Calculated properties

Task: estimate the HSE06 result for a-InGaZnO4 containing one V_O (cooling rate = 270 K/ps) (168-atom sample no. 2) (remark: a learned potential made the glass; not checked against measurements; corrected for the glass's own relaxation).
Answer: long-range migration barrier from the deepest site (charge +2) 1.63 eV

Q: What does rev-vdW-DF2 give for Si(CH3)2(N(CH3)2) on the (110) surface of molybdenum?
A: The net Bader charge on the adsorbate is -0.33 e, the work function change on adsorption (one adsorbate per 1.12 nm²) is -0.95 eV and the highest harmonic wavenumber of the adsorbate is 3035 cm-1.

Q: What does rev-vdW-DF2 give for the reaction HCO* → CH* + O* on Al/Ir-terminated IrAl(110) (remark: not checked against measurements)?
A: The reaction energy (each species adsorbed separately) is 0.03 eV.

Q: What does r2SCAN give for tungsten on the silicon site in 3C-SiC?
A: The distance from the W atom to its nearest neighbour, C (charge 0) is 2.03 Å and the displacement of the W atom from the lattice site (charge 0) is 0.02 Å.